{"compound": "InGaAlAs3", "space_group": "P3m1", "system": "substitutional Cd on the In site, 1 in 4", "method": "r2SCAN meta-GGA", "a [Å]": 4.083, "c lattice constant [Å]": 10.19, "average distance from the impurity site to the 4 nearest atoms [Å]": 2.597, "lattice volume change on a per-atom basis [%]": -0.435}
{"compound": "PdAgCu2", "space_group": "P4/mmm", "system": "neutral Cu on the Ag site, 32-atom cell", "method": "DFT (PBEsol)", "DOS within ~0.4 eV of E_F [states/eV per atom]": 0.322}
{"compound": "ScAl5N6 (010) surface", "space_group": "C2/m", "system": "8.8 Å film", "method": "r2SCAN meta-GGA", "conduction band minimum below the vacuum level [eV]": 3.7}
{"compound": "ordered In0.4Ga0.4Al0.2P", "space_group": "R3m", "method": "r2SCAN meta-GGA", "remark": "doubtful: it includes the strain energy of another functional's geometry", "ΔE_f [eV atom⁻¹]": -0.5}
{"compound": "GeSi3O8", "space_group": "Immm", "system": "(010) surface, 9.0 Å film", "method": "DFT (PBEsol)", "conduction band minimum below the vacuum level [eV]": 4.7}
{"compound": "ordered Mg0.25Zn0.75O", "space_group": "P3m1", "system": "substitutional Ag on the Mg site, 1 in 4", "method": "DFT (PBE)", "total spin moment m_s of the cell [Bohr magnetons]": 0.998, "maximum site-projected spin moment [Bohr magnetons]": 0.291}
{"compound": "alpha-GeTe", "space_group": "R3m", "system": "(11-20) surface, 12.7 Å film", "method": "r2SCAN meta-GGA", "remark": "doubtful: it includes the strain energy of another functional's geometry", "surface energy [J/m²]": 0.3}
{"compound": "RuIn3", "space_group": "P42/mnm", "method": "HSEsol", "computed band gap E_g [eV]": 0.6}